Calculated properties

1. niobium monoarsenide [I4_1md]: r²SCAN+rVV10 shear modulus of elasticity 99 GPa, Young's modulus 250 GPa
2. Hg2Ge2AsP3 [C2]: DFT-r2SCAN mean atomic volume 23.1 Å^3/atom
3. V3Li4OF11 [P1]: r²SCAN+U (remark: the magnetic order is undecided) magnetic moment per atom 0.32 Bohr magnetons per atom
4. ZnMg3Te4 [I-42m]: DFT-r2SCAN theoretical density 4.15 g/cc, E_hull (compound itself excluded from the hull) 12 meV/atom, cohesive energy 2.89 eV per atom
5. (10-17)-oriented V3Ti4 surface [R-3m]: DFT-PBEsol specific surface energy 2.07 J m-2
6. (001)-oriented Y6C3Te2 surface [C2/m]: DFT-r2SCAN vacuum work function 4.54 eV
7. ScAgS2 [P-3m1]: DFT-HSE06 computed energy gap 1.94 eV
8. Li5Ca3Zn2 [P4/mbm]: DFT-r2SCAN compression modulus 22 GPa
9. GeSi7 [I-43m]: DFT-r2SCAN enthalpy of formation 0.00 eV per atom
10. (110)-oriented Mn5O8 surface [C2/m]: DFT-r2SCAN specific surface energy 1.10 J m-2
11. PbSbO2Cl [Cmcm]: r²SCAN+rVV10 phononic thermal conductivity κph parallel to the crystallographic a axis at room temperature from the BTE at the r2SCAN level 2.24 W m⁻¹ K⁻¹, lattice thermal conductivity along the b axis at room temperature (BTE, r2SCAN) 1.11 W m⁻¹ K⁻¹, lattice thermal conductivity κL in the c direction at room temperature from the phonon BTE with the r2SCAN functional 3.55 W m⁻¹ K⁻¹, phonon mean free path at 50% cumulative lattice thermal conductivity at room temperature (BTE, r2SCAN) 9.2 nm, direction-averaged phonon thermal conductivity of the isotopically pure crystal at room temperature from the Boltzmann transport equation with r2SCAN 2.31 W m⁻¹ K⁻¹, Γ_4ph/Γ_total of heat-carrying phonons at room temperature (r2SCAN, BTE) 9.5 %
12. HgAg2GeSe4 [I-4]: DFT-r2SCAN high-frequency dielectric constant ε∞ (r2SCAN) 10.84